Simulation summary

ordered LaSe0.8S0.2 (I4/mmm) by r²SCAN → DOS near EF (about ±0.2 eV) 0.615 states/eV per atom
TaMo2Te6 (P-6m2) by rev-vdW-DF2 → DOS near EF (about ±0.2 eV) 0.381 states/eV per atom